Calculated properties

| formula | space group | theory | remark | net moment [μB per atom] |
|---|---|---|---|---|
| Ti$_4$NbTe$_8$ | No. 12 | DFT-r2SCAN | the magnetic order is undecided | 0.23 |
| KGaTe | Cmcm | r2SCAN+rVV10 | - | 0.00 |
| Cu$_3$SbTe$_4$ | No. 121 | DFT-r2SCAN | - | 0.00 |
| UZrN$_2$ | No. 166 | DFT-r2SCAN | - | 0.53 |
| Y$_4$Pt$_3$Ga | No. 6 | DFT-r2SCAN | - | 0.00 |
| EuGaGe | No. 194 | DFT-r2SCAN | - | 0.00 |
| Ba2V3O9 | Cc | r2SCAN+U | - | 0.00 |
| ZrPt$_2$In$_7$ | No. 139 | DFT-r2SCAN | - | 0.00 |
| RbBa$_7$Ru$_{16}$O$_{48}$ | No. 162 | DFT-r2SCAN | - | 0.00 |
| Ca3Cu3Ga8 | Immm | DFT-r2SCAN | - | 0.00 |
| SrAuIn | Pnma | r2SCAN+rVV10 | - | 0.00 |
| Chevrel-phase LaMo$_6$S$_8$ | - | DFT-r2SCAN | - | 0.00 |
| YCu$_3$V$_4$O$_{12}$ | No. 204 | DFT-r2SCAN | - | 0.10 |
| TiO | Fm-3m | DFT-r2SCAN | - | 0.00 |
| Y2AlTe | Cmcm | DFT-r2SCAN | - | 0.00 |
| CaZr7Ta8C16 | P-1 | DFT-r2SCAN | - | 0.00 |
| Hf$_4$CuGe$_4$ | No. 12 | DFT-r2SCAN | - | 0.00 |
| Ca$_2$CeO$_4$ | No. 55 | DFT-HSE06 | - | 0.00 |
| BaAg$_3$Al$_5$ | No. 63 | DFT-r2SCAN | - | 0.00 |
| CrNbO$_4$ | No. 60 | DFT-r2SCAN | - | 0.00 |
| ScSe2S | Cmcm | optB86b-vdW | - | 0.00 |
| Mg3Rh3Sn | R-3m | DFT-r2SCAN | - | 0.00 |
| Ho$_5$SbTe$_5$ | No. 12 | r2SCAN+rVV10 | 4f moments left out | 0.00 |
| Fe$_7$Ga | No. 229 | DFT-r2SCAN | - | 2.25 |